DFT results

OsIr2 (P-3m1)
functional: r²SCAN+rVV10
mass per unit volume: 22.67 g/cm³
energy above the convex hull of competing phases: 14 meV atom⁻¹
cohesive energy: 7.92 eV/atom
D(EF): 0.76 per eV per atom

B2 PdAl, compare: structure
functional: PBEsol against the same structure relaxed again
PBEsol energy above the lower-energy polymorph reported for this attempt: 40 meV atom⁻¹